When a Cl atom (in AlCl2; bonded to Al, and to W of the surface) of the adsorbed product of the step AlCl3 → AlCl2* + Cl* on clean W(110) surface (surface coverage 0.88 nm⁻²) is calculated with r²SCAN ΔSCF on r²SCAN+rVV10 geometries (remark: its lab check passed, but had no case like this; the product may have lower forms), the binding energy of the Cl 2p3/2 photoemission line (zero at the Fermi level, calibrated using one measured line) is 198.53 eV.
We ran r²SCAN ΔSCF on r²SCAN+rVV10 geometries on a Cl atom (in Cl3Hf; bonded to Hf) of reacted HfCl4 (split into Cl3Hf (on In and O) and Cl (on In)) on clean (111) facet of bixbyite-structured In2O3 (surface coverage 0.56 nm⁻²) (remark: its lab check passed, but had no case like this; other products may be lower) and found that its Cl 2p3/2 BE (vs. E_vac of the adsorbate-free surface, one-point calibration to experiment) is 203.65 eV.
We ran RPBE ΔSCF on r²SCAN+rVV10 geometries on a Cl atom (bonded to Ga, and to Si of the surface) of intact adsorbed GaCl3 on bare NiSi(010), in the setting Pnma, whose b is the shortest axis (coverage 0.89 per nm²) (remark: its lab check passed, but had no case like this; the thin slab distorts; the surface is metastable, as it has a lower form; partly dissociated, with a bond stretched by over 18%; at best metastable, as a reacted form is lower) and found that its binding energy of the Cl 2p3/2 photoemission line (zero at the Fermi level, calibrated using one measured line) is 199.12 eV.
When a Cl atom (bonded to 3 Ta of the surface; one of 4 alike) of reacted MoCl5 (split into Mo (on Ta) and 5 × Cl (on Ta)) on bare Ta(110) (coverage 0.81 per nm²) is calculated with PBEsol ΔSCF on r²SCAN+rVV10 geometries (remark: its lab check passed, but had no case like this; other products may be lower), the binding energy of the Cl 2p3/2 photoemission line (zero at the Fermi level, calibrated using one measured line) is 199.63 eV.
We ran PBEsol ΔSCF on r²SCAN+rVV10 geometries on a Cl atom (in Cl5Si2; bonded to Si; Cl-Si 2.23 Å) of the adsorbed product of the step O-H* + Si2Cl6 → O-Si(SiCl3)Cl2* + HCl (SiCl3 = trichlorosilyl) on surface-hydroxylated m-HfO2(001) (7.6 OH_br/nm²) (surface coverage 0.95 nm⁻²) (remark: its lab check passed, but had no case like this; the product may have lower forms) and found that its Cl 2p3/2 BE (vs. E_vac of the adsorbate-free surface, one-point calibration to experiment) is 203.21 eV.
We ran PBEsol ΔSCF on r²SCAN+rVV10 geometries on a surface Cl atom (bonded to Si of the adsorbate; 0.1 Å below the adsorbate-free surface's top heavy atom) beside reacted SiCl2 (turned into Cl3Si (with Cl from the slab, on Si)) on Cl-covered Si(100)-p(2×1) with all dimers doubly occupied (one Cl per dimer Si) (surface coverage 0.85 nm⁻²) (remark: its lab check passed, but had no case like this; other products may be lower) and found that its Cl 2p3/2 BE (vs. E_vac of the adsorbate-free surface, one-point calibration to experiment) is 204.79 eV.
When a Cl atom (bonded to 3 Rh of the surface) of the adsorbed product of the step WCl5 → WCl4* + Cl* on bare Rh(111) (coverage 1.01 per nm²) is calculated with RPBE ΔSCF on r²SCAN+rVV10 geometries (remark: its lab check passed, but had no case like this; the product may have lower forms), the binding energy of the Cl 2p3/2 photoemission line (zero at the Fermi level, calibrated using one measured line) is 198.61 eV.
We ran r²SCAN ΔSCF on r²SCAN+rVV10 geometries on a Cl atom (bonded to 2 F, and to O of the surface) of intact adsorbed ClF3 on surface-hydroxylated m-ZrO2(-111) (4.5 OH_br/nm²) (surface coverage 0.75 nm⁻²) (remark: its lab check passed, but had no case like this; at best metastable, as a reacted form is lower; less sure, as electrons probably drifted into a level that the hole pulls down) and found that its Cl 2p3/2 BE (vs. E_vac of the adsorbate-free surface, one-point calibration to experiment) is 208.11 eV.